{"formula": "AuAl2", "sg": "Fm-3m", "case": "Re on Al's site, rich limits set by the pure elements or spontaneous vacancies, ignoring other compounds", "xc": "RPBE on r²SCAN geometries", "remark": "not checked against measurements; a moment differs between the k-meshes", "heat of solution of bulk rhenium at the Au-rich limit [eV]": 2.67, "heat of solution of bulk rhenium at the Al-rich limit [eV]": 3.30}
{"formula": "NbAl3", "sg": "I4/mmm", "case": "La on Nb's site", "xc": "RPBE on r²SCAN geometries", "remark": "not checked against measurements", "dissolution energy of La with elemental bulk La and Nb as reference states [eV]": 2.70}
{"formula": "glassy GeO₂", "case": "one NH3 molecule, at one cell's lowest site, centred 2.45 Å from the nearest atom of the undisturbed glass, closest contact H to O 1.96 Å", "xc": "rev-vdW-DF2 on r²SCAN+rVV10 geometries", "remark": "not checked against measurements; a learned potential made the glass", "solution energy E_sol (gas-phase reference, negative = bound) [eV]": -1.27}
{"formula": "hexagonal niobium diboride", "sg": "P6/mmm, #191", "case": "fluorine trapped by the boron vacancy, F next to 1 B, including the vacancy's formation, F taken from HF with release of H2, removed B referred to the pure element", "xc": "RPBE on rescaled r²SCAN geometries", "remark": "not checked against measurements; the real crystal is probably full of vacancies, unlike this ideal one", "energy of solution ΔE_sol (ZPE not included) [eV]": 4.50, "energy of dissolution (r2SCAN ZPVE included) [eV]": 4.46}
{"formula": "hexagonal tantalum(III) nitride", "sg": "P6̄m2, #187", "case": "zinc atom occupying a nitrogen lattice site", "xc": "RPBE on r²SCAN geometries", "remark": "not checked against measurements; may not be converged with the cell's size", "dissolution energy of Zn with bulk Zn and N₂ as reference states [eV]": 8.53}
{"formula": "silver interstitial in amorphous Zr₂Al₂O₇", "case": "charge +2, Fermi level at mid-gap, mean over cells' lowest sites", "xc": "DD-PBE0 on r²SCAN geometries", "remark": "not checked against measurements; a learned potential made the glass", "solution energy relative to an isolated Ag atom [eV]": 0.79}
{"formula": "Ag_i in a-SiN:H ([H] = 20 at.%)", "case": "charge -1, Fermi level at mid-gap, mean over cells' lowest sites", "xc": "r2SCAN meta-GGA", "remark": "not checked against measurements; the glass is a bond-switching model", "solution energy referenced to bulk Ag [eV]": 1.83, "solution energy relative to an isolated Ag atom [eV]": -1.05}
{"formula": "silver interstitial in amorphous La₂O₃", "case": "charge +1, Fermi level at mid-gap, mean over cells' lowest sites", "xc": "r²SCAN+rVV10 on r²SCAN geometries", "remark": "not checked against measurements; a learned potential made the glass; the glass settled further in some cells", "solution energy referenced to bulk Ag [eV]": 0.80, "solution energy relative to an isolated Ag atom [eV]": -2.37}
{"formula": "hexagonal rhenium", "sg": "P6₃/mmc, #194", "case": "oxygen interstitial, most stable site, O next to 4 Re, O taken from O2 gas", "xc": "RPBE on rescaled r²SCAN geometries", "remark": "the same calculation in r2SCAN missed its lab check on heats of solution", "energy of solution ΔE_sol (ZPE not included) [eV]": 0.58, "energy of dissolution (r2SCAN ZPVE included) [eV]": 0.66}
{"formula": "cubic tantalum(IV) carbide", "sg": "Fm3̄m, #225", "case": "indium atom occupying a tantalum lattice site", "xc": "PBEsol on r²SCAN geometries", "remark": "not checked against measurements", "dissolution energy of In with elemental bulk In and Ta as reference states [eV]": 5.29}
{"formula": "orthorhombic zirconium disilicide", "sg": "Cmcm, #63", "case": "magnesium atom occupying a silicon lattice site, the lowest of the inequivalent sites", "xc": "optB86b-vdW on r²SCAN geometries", "remark": "not checked against measurements", "dissolution energy of Mg with elemental bulk Mg and Si as reference states [eV]": 0.61}
{"formula": "cubic metallic silver", "sg": "Fm3̄m, #225", "case": "N bound to a monovacancy, N next to 5 Ag, including the vacancy's formation, N taken from N2 gas", "xc": "r2SCAN meta-GGA", "remark": "not checked against measurements; a site further from the vacancy may bind it more", "energy of solution ΔE_sol (ZPE not included) [eV]": 3.89, "zero-point-corrected energy of solution ΔE_sol [eV]": 3.88}
{"formula": "hexagonal niobium disilicide", "sg": "P6₂22, #180", "case": "oxygen trapped by the silicon vacancy, O next to 1 Si, including the vacancy's formation, O taken from O2 gas, removed Si referred to the pure element", "xc": "RPBE on rescaled r²SCAN geometries", "remark": "not checked against measurements", "energy of solution ΔE_sol (ZPE not included) [eV]": 0.80, "energy of dissolution (r2SCAN ZPVE included) [eV]": 0.83}
{"formula": "NbC", "sg": "Fm-3m", "case": "interstitial O, most stable site, O taken from H2O with release of H2", "xc": "r²SCAN+rVV10 on rescaled r²SCAN geometries", "remark": "not checked against measurements; the defect's cell may have distorted, which slightly raises its energy", "energy of solution ΔE_sol (ZPE not included) [eV]": 3.76, "energy of dissolution (r2SCAN ZPVE included) [eV]": 3.52}
{"formula": "gallium interstitial in amorphous Cu₅₀Ta₅₀", "case": "relaxed from the largest voids, mean over sites", "xc": "r2SCAN meta-GGA", "remark": "not checked against measurements; a learned potential made the glass", "solution energy referenced to bulk Ga [eV]": -0.13, "transition-state solution energy for the easiest hop, relative to bulk gallium [eV]": 0.77}
{"formula": "single Ag atom inserted into an amorphous SiCN:H network with 21 at.% H", "case": "charge +1, Fermi level at mid-gap, mean over cells' lowest sites", "xc": "r²SCAN+rVV10 on r²SCAN geometries", "remark": "not checked against measurements; the glass is a bond-switching model; the guest binds to a flaw of the glass in some cells; the glass settled further in some cells", "solution energy referenced to bulk Ag [eV]": 1.54, "solution energy relative to an isolated Ag atom [eV]": -1.63}
{"formula": "cubic nickel monoaluminide", "sg": "Pm3̄m, #221", "case": "niobium atom occupying an aluminum lattice site, rich limits set by the pure elements or spontaneous vacancies, ignoring other compounds", "xc": "optB86b-vdW on r²SCAN geometries", "remark": "not checked against measurements", "heat of solution of bulk niobium at the Ni-rich limit [eV]": 0.17, "heat of solution of bulk niobium at the Al-rich limit [eV]": 1.24}
{"formula": "orthorhombic rhodium monosilicide", "sg": "Pnma, #62", "case": "carbon trapped by the silicon vacancy, C next to 5 Rh, including the vacancy's formation, C taken from CH4 with release of H2, removed Si referred to the pure element", "xc": "RPBE on rescaled r²SCAN geometries", "remark": "not checked against measurements", "energy of solution ΔE_sol (ZPE not included) [eV]": 5.46, "energy of dissolution (r2SCAN ZPVE included) [eV]": 4.88}
{"formula": "an extra Fe atom in hydrogenated amorphous silicon nitride (SiN:H) with 20% H", "case": "charge +3, Fermi level at mid-gap, mean over cells' lowest sites", "xc": "r2SCAN meta-GGA", "remark": "not checked against measurements; the glass is a bond-switching model; the guest binds to a flaw of the glass in some cells", "solution energy referenced to bulk Fe [eV]": 5.78, "solution energy relative to an isolated Fe atom [eV]": 1.15}
{"formula": "ScAl", "sg": "Pm-3m", "case": "Y on Al's site, rich limits set by the pure elements or spontaneous vacancies, ignoring other compounds", "xc": "optB86b-vdW on r²SCAN geometries", "remark": "not checked against measurements", "heat of solution of bulk yttrium at the Sc-rich limit [eV]": 0.70, "heat of solution of bulk yttrium at the Al-rich limit [eV]": 1.65}
{"formula": "Ni3Si", "sg": "Pm-3m", "case": "Zn on Ni's site", "xc": "RPBE on r²SCAN geometries", "remark": "not checked against measurements", "dissolution energy of Zn with elemental bulk Zn and Ni as reference states [eV]": 0.40}
{"formula": "hexagonal vanadium aluminium carbide", "sg": "P6₃/mmc, #194", "case": "palladium atom occupying a vanadium lattice site", "xc": "r2SCAN meta-GGA", "remark": "not checked against measurements", "dissolution energy of Pd with elemental bulk Pd and V as reference states [eV]": 1.95}
{"formula": "an extra Ag atom in amorphous InGaZnO4", "case": "charge +1, Fermi level at mid-gap, mean over cells' lowest sites", "xc": "DD-PBE0 on r²SCAN geometries", "remark": "not checked against measurements; a learned potential made the glass", "solution energy relative to an isolated Ag atom [eV]": -2.42}
{"formula": "cubic Mo₃Al", "sg": "Pm3̄n, #223", "case": "chromium atom occupying an aluminum lattice site, rich limits set by the pure elements or spontaneous vacancies, ignoring other compounds", "xc": "r2SCAN meta-GGA", "remark": "not checked against measurements", "heat of solution of bulk chromium at the Mo-rich limit [eV]": 0.93, "heat of solution of bulk chromium at the Al-rich limit [eV]": 1.95}
{"formula": "orthorhombic titanium disilicide", "sg": "Cmcm, #63", "case": "magnesium interstitial", "xc": "RPBE on r²SCAN geometries", "remark": "not checked against measurements; it pushes an atom of Si off its site", "solution energy of Mg relative to bulk Mg [eV]": 4.63}
{"formula": "amorphous Ta2O5", "case": "one Kr atom, at one cell's lowest site, centred 2.81 Å from the nearest atom of the undisturbed glass, closest contact Kr to O 2.96 Å", "xc": "rev-vdW-DF2 on r²SCAN+rVV10 geometries", "remark": "not checked against measurements; a learned potential made the glass", "solution energy E_sol (gas-phase reference, negative = bound) [eV]": 0.27}
{"formula": "extra gold atom in CH₂-bridged organosilicate glass (SiCOH) with a CH₂ bridge fraction of 0.25", "case": "charge 0, mean over cells' lowest sites", "xc": "PBEsol on r²SCAN geometries", "remark": "not checked against measurements; the glass is a bond-switching model", "solution energy referenced to bulk Au [eV]": 3.21, "solution energy relative to an isolated Au atom [eV]": -0.52}
{"formula": "hexagonal vanadium(III) nitride", "sg": "P6̄m2, #187", "case": "cadmium atom occupying a nitrogen lattice site", "xc": "RPBE on r²SCAN geometries", "remark": "not checked against measurements; a structure wasn't relaxed in its final electronic state", "dissolution energy of Cd with bulk Cd and N₂ as reference states [eV]": 12.16}
{"formula": "hexagonal tungsten monocarbide", "sg": "P6̄m2, #187", "case": "chlorine trapped by the tungsten vacancy, Cl next to 5 W and 5 C, host C displaced off the lattice sites, including the vacancy's formation, Cl taken from HCl with release of H2, removed W referred to the pure element", "xc": "r2SCAN meta-GGA", "remark": "not checked against measurements", "energy of solution ΔE_sol (ZPE not included) [eV]": 9.35, "zero-point-corrected energy of solution ΔE_sol [eV]": 9.37}
{"formula": "iridium interstitial in amorphous HfAl₂O₅", "case": "charge +2, Fermi level at mid-gap, mean over cells' lowest sites", "xc": "r2SCAN meta-GGA", "remark": "not checked against measurements; a learned potential made the glass; the glass settled further in some cells", "solution energy referenced to bulk Ir [eV]": 3.39, "solution energy relative to an isolated Ir atom [eV]": -3.72}
{"formula": "orthorhombic iridium monosilicide", "sg": "Pnma, #62", "case": "argon trapped by the iridium vacancy, Ar next to 1 Ir and 5 Si, host Si displaced off the lattice sites, including the vacancy's formation, Ar taken from Ar gas, removed Ir referred to the pure element", "xc": "PBEsol on rescaled r²SCAN geometries", "remark": "not checked against measurements", "energy of solution ΔE_sol (ZPE not included) [eV]": 7.36, "energy of dissolution (r2SCAN ZPVE included) [eV]": 7.40}
{"formula": "trigonal niobium subnitride", "sg": "P3̄1m, #162", "case": "vanadium atom occupying a niobium lattice site, rich limits set by the pure elements or spontaneous vacancies, ignoring other compounds", "xc": "RPBE on r²SCAN geometries", "remark": "not checked against measurements", "heat of solution of bulk vanadium at the Nb-rich limit [eV]": 0.28, "heat of solution of bulk vanadium at the N-rich limit [eV]": -0.94}